Simulation summary

1. O vacancy near the amorphous Al2O3/amorphous InGa3Zn2O8 interface, at a depth of 5.2 Å in amorphous Al2O3 from interface 1, 4-fold coordinated by Al: DFT-HSE06 (remark: one site in one model; one charge is only metastable; a lower structure may be missing; this method missed its lab check; includes rebonding) vertical transition level relative to the a-InGa3Zn2O8 valence band maximum, q = +1 → +2 1.75 eV, E_relax after vertical transition (+1 → +2) 1.91 eV, offset ΔQ of the potential energy minima in the configuration coordinate diagram, +2/+1 4.1 amu^½ Å
2. O vacancy near the amorphous HfO2/amorphous InGa3Zn2O8 interface, site in the amorphous InGa3Zn2O8 film, 1.4 Å off interface 1, bonds to 2 gallium and 1 hafnium: DFT-HSE06 (remark: one site in one model; one charge is only metastable; includes a wider rearrangement of the stack; not converged with the cell's size; a lower structure may be missing; this method missed its lab check; includes rebonding) vertical transition level relative to the a-InGa3Zn2O8 valence band maximum, q = +1 → +2 1.47 eV, E_relax after vertical transition (+1 → +2) 2.75 eV, offset ΔQ of the potential energy minima in the configuration coordinate diagram, +2/+1 30.2 amu^½ Å